Within r2SCAN, GaAlIn4P2As4 (space group Cm) ((001) plane strained biaxially by -1.5%) is found to have a calculated band gap of 0.70 eV.
SnV2TiS8 (space group P2/m) was studied in HSE06+D3(BJ), where its net moment equals 0.18 μB/atom.
Nb4Ti (space group R-3m) was studied in TM, where its calculated band gap equals 0.00 eV.
silver hexafluoroantimonate (space group R-3) (P = 12 GPa) was studied in PBEsol+D3(BJ), where its calculated band gap equals 0.76 eV.
BiIn2LaTe4 (space group P2/m) (under biaxial strain of +3.6% in the (001) plane, other dimensions fixed) was studied in LDA (remark: without LO-TO splitting), where its top optical phonon equals 128 cm-1.
Sc2CuLiSe4 (space group I-42m) was studied in PBEsol, where its static permittivity equals 9.7.
yttrium(III) selenide (space group C2/c) was studied in r2SCAN, where its lowest optical phonon at the zone centre (negative if imaginary) equals 60.35 cm⁻¹, its mean lattice thermal conductivity at 300 K equals 3.373 W/(m K) and its mean lattice thermal conductivity at 300 K with a single isotope of each element equals 3.422 W/(m K).
Within BLYP, AlB3N4 (space group P-4m2) (P = 3 GPa) is found to have a calculated smallest direct gap of 3.828 eV.
Within HSE06, MoCo4Al3 (space group P4/mmm) is found to have an energy of formation of -0.37 eV/atom.
AlAgCl3Br (space group P1) (in the unit cell of AgGaCl3Br) was studied in r2SCAN, where its mean distance to the nearest neighbour equals 2.256 Å and its mean distance from the Al site to its 4 nearest neighbours equals 2.193 Å.
Within HSE06, Sn4SrSe5 (space group Immm) is found to have a calculated band gap of 0.48 eV.
Within HSE06, In2CuLiTe4 (space group I-42m) is found to have an energy of formation of -0.59 eV/atom.
Hg2Cd2S3Te (space group Pc) was studied in r²SCAN+D4, where its calculated band gap equals 0.62 eV.
Within PBEsol, V2AlYO8 (space group I-4) is found to have a volume of 10.4 Å³/atom.
LaAcCs2TeS3 (space group Pm) was studied in r2SCAN (remark: without LO-TO splitting), where its top optical phonon equals 228 cm-1.
Within HSE06, HgZn2Ge3As6 (space group C2) is found to have a density of states within about 0.4 eV of the Fermi level of 0.055 states/eV per atom.
Within v2-sregTM, SnHgNa2SSe3 (space group Cm) (remark: doubtful) is found to have a hole mass (harmonic mean over directions) of 1.291 m_e.
Experimentally, Zn2SiO4 (R-3) has a formation enthalpy of -1636.7 kJ/mol (298 K). zinc silicate (space group I-42m) was studied in PBEsol, where its energy of formation equals -2.07 eV/atom.
Sr2ZnTe2F2 (space group P-4m2) (+2.4% biaxial strain in the (100) plane) was studied in DD-RSH-CAM, where its calculated band gap equals 2.85 eV.
Within r2SCAN, Fe2YLaGe2Si4 (space group Amm2) (in the unit cell of LaYRu2Ge2Si4) is found to have a calculated band gap of 0.00 eV.
Within PBEsol, PdKCsCl4 (space group Pmmm) is found to have a shear modulus (Hill average) of 6.96 GPa, a Young's modulus (Hill average) of 17.67 GPa, a Poisson's ratio (Hill average) of 0.269, a longitudinal speed of sound in a polycrystal of 2.671 km/s and a transverse speed of sound in a polycrystal of 1.502 km/s.
Within LDA, ordered Mg0.5Hg0.5Se (space group R-3m) is found to have a calculated smallest direct gap of 0.752 eV.
Mo2Ta (space group P4/mmm) was studied in MS2, where its density of states within about 0.2 eV of the Fermi level equals 0.465 states/eV per atom.
AgRbO2 (space group Pmmm) (in the unit cell of KAgO2) was studied in PBEsol (remark: without LO-TO splitting), where its top optical phonon equals 597 cm-1.
Al2ZrSrBa2O9 (space group P-3m1) was studied in PBEsol, where its transverse speed of sound in a polycrystal equals 3.723 km/s and its elastic Debye temperature equals 533.2 K.
PbSrAg4O4 (space group C2) was studied in r2SCAN, where its transverse speed of sound in a polycrystal equals 1.258 km/s and its elastic Debye temperature equals 161.3 K.
In experiments on BeTe (F-43m), the refractive index is 2.65 (at 589 nm). Within HSE06+BSE, wurtzite beryllium telluride is found to have a refractive index at 589 nm with excitons of 2.958.
Within r2SCAN, HfSi5C6 (space group R3) ((0001) plane strained biaxially by +1.5%) is found to have a strain normal to the (0001) plane of -0.724 %.
Al2Bi2BaO7 (space group R32) ((0001) plane strained biaxially by -0.75%) was studied in HSE06, where its strain normal to the (0001) plane equals 0.479 %.
SnNa2TeO6 (space group R3) (+1% uniaxial strain parallel to [0001]) was studied in PBEsol, where its energy relative to the unstrained cell equals 0.320 meV/atom and its uniaxial stress, positive in tension equals 0.771 GPa.
Zn4MgSe2Te3 (space group I-4m2) was studied in PBEsol, where its volume equals 26.5 Å³/atom.
Within HSE06, Cu2YMg2 (space group I4/mmm) (in the unit cell of Mg2YPd2) (remark: without LO-TO splitting) is found to have a top optical phonon of 325 cm-1.